DFT results

PBEsol (partly with r2SCAN force constants) + T-matrix and Boltzmann transport gives a Ce-on-Al substitution in alpha-Al₂O₃ (charge +1, no free-carrier scattering, 1e20 defects/cm³, averaged over directions) (remark: the same calculation in r2SCAN missed its lab check on dopants that give free carriers; the defect's scattering is probably a little low; may not be converged in the phonon mesh) a lattice thermal conductivity (T = 300 K, boundary mean free path Λb = 20 nm) of 10.1 W m-1 K-1, a lattice thermal conductivity (T = 300 K, boundary mean free path Λb = 100 nm) of 14.9 W m-1 K-1 and a lattice thermal conductivity (T = 300 K, boundary mean free path Λb = 1000 nm) of 20.2 W m-1 K-1.

transition-state theory on HSE06-D3(BJ)//r2SCAN+rVV10 gives the reaction O-H* + SiH2(NEt2)2 → O-SiH2(NEt2)* + HNEt2 (SiH2(NEt2)2 = bis(diethylamino)silane) at a full inhibitor layer of (dimethylamino)trimethylsilane (bound by SiMe3(NMe2) + H* → SiC3H9* + C2H7N; 0.7 per nm²) on methylated amorphous SiO2 (a model of SiOCH), with 2.8 Si-CH3 and 1.4 OH per nm² (1.45 nm² cell, gas at 10 Pa) (remark: not checked against measurements; a higher saddle may lie on the way; an unconfirmed saddle; one patch of a glass that a learned potential made; the by-product is still bonded; the slab may have a lower form; with estimated vibrations) a log10(net TOF / s⁻¹) at 150 °C, without competing reactions of -7.6, a log10(net TOF / s⁻¹) at 250 °C, without competing reactions of -6.8 and a log10(net TOF / s⁻¹) at 350 °C, without competing reactions of -6.3.

DFT (PBEsol) predicts that monoclinic (P21/c) HfO2 with Sc on 12.5% of the cation sites and Ta on 12.5% of the cation sites (stress-free, one quasi-random Hf24Sc4Ta4O64 cell) (remark: not checked against measurements) has a shortest cell edge in the pseudocubic setting of 5.074 Å, a bpc (apc ≤ bpc ≤ cpc) of 5.154 Å and a longest pseudocubic axis of 5.248 Å.

LAK on r2SCAN geometries predicts that a Zn atom (bonded to 4 O; 3.23 Å from the defect) at an O vacancy (charge +2; the missing O was bonded to 3 In and 1 Zn; nearest metals Zn at 1.7 Å, In at 2.6 Å, In at 2.7 Å, In at 2.8 Å and Zn at 3.2 Å) in amorphous In-Zn-O with In:Zn = 1:3 (remark: such values missed their lab check; a learned potential made the glass; includes a lasting rearrangement of the glass) has an electric quadrupole interaction constant C_Q(⁶⁷Zn) of -17.6 MHz.

optB88-vdW//rev-vdW-DF2 predicts that Rh(111) with adsorbed CHCHCO (remark: the same calculation in rev-vdW-DF2 missed its lab check) has a formation energy E_f with respect to gaseous CH₄, H₂O and H₂ of 3.27 eV.

PBEsol on HSE06 geometries predicts that a vacancy on the C sublattice in beta-SiC (3C polytype, charge +1, spin 1/2, about Cs symmetry, nucleus: Si with 4 C at 1.88 to 1.89 Å, 3.03 Å from the atom with the most spin, mean of 4 alike) (remark: not a gapped ground state in this method) has a N↑ − N↓ in the atom's Voronoi cell of 0.008 electrons.

r2SCAN+rVV10 on rescaled rev-vdW-DF2 geometries gives substitutional P at the Si site 1.6 Å below the Ni/Si-terminated NiSi(010) surface (axes b < a < c) (remark: the same calculation in rev-vdW-DF2 missed its lab check on pure metals) a ΔE_sub (P from PH₃(g) − 3/2 H₂(g), Si to Si(s)) of -0.20 eV and an impurity segregation energy, E(this site) − E(same site type 5.0 Å deep) of -0.14 eV.

PBE0-D3(BJ) predicts that gaseous Be(OiPr)2 has a molecular dipole moment of 1.28 D, a highest occupied molecular orbital (HOMO) energy of -7.63 eV, a calculated ε_LUMO − ε_HOMO of 7.34 eV, an E_ZPVE of 521.6 kJ mol⁻¹, a standard molar entropy at 298 K of 458 J/(mol K) and a harmonic ν̃ of the most intense IR band of 1568 1/cm.

PBEsol on r2SCAN+rVV10 geometries gives a free-standing (110) film of 8 cation layers cut from monoclinic (P21/c) Hf0.5Zr0.5O2 (Hf and Zr in alternate planes, bare) (remark: not checked against measurements) a surface formation energy (mean of both faces) of 1.45 J/m², an energy with respect to the bulk monoclinic (P21/c) phase of 432.4 meV per cation, a bulk energy of the parent phase with respect to monoclinic P21/c bulk of 0.1 meV per cation and a magnitude of the vacuum potential step across the slab of 0.04 eV.

r2SCAN+rVV10 predicts that the etch step *ZnF + HCl(g) → *ZnF-Cl + H (on 1 F) (HCl splitting its H-Cl bond) on fluorinated wurtzite ZnO(0001), with 5.6 bridging F per nm² (at a site with one O that starts bonded to Zn at 1.94, Zn at 2.01, Zn at 2.04 and Zn at 2.05 Å, 1.08 nm² cell) (remark: not checked against measurements; the polar slab has an unscreened field) has a reaction energy ΔEr (product relative to isolated reactants) of -1.20 eV.

HSE06 ΔSCF on r2SCAN geometries predicts that a Zn atom (with a share of the trapped electrons; neighbours O at 1.92, 2.08 and 2.19 Å; nearest metal Ga at 2.41 Å; 2.47 Å from the defect) at interstitial H (charge -1; as a hydroxyl; nearest metals Zn at 2.5 Å, Zn at 2.6 Å, In at 2.6 Å, In at 2.8 Å and Ga at 2.9 Å) in amorphous InGaZnO4 (remark: not checked against measurements; a learned potential made the glass; metals trap two of the electrons, and in HSE06 such forms are almost never as stable as charge +1; includes a lasting rearrangement of the glass; without the cell's charged background, about 0.2 eV higher per unit of positive charge) has a Zn 2p binding energy relative to the average for zinc in the defect-free film of -0.05 eV.

ωB97M-V//ωB97X-D3(BJ) predicts that the dissociation of BiI₂⁻ into BiI⁻ and I in the gas phase (remark: not checked against measurements; a ground state's spin is unsure) has a dissociation energy (T = 0 K) of 2.36 eV.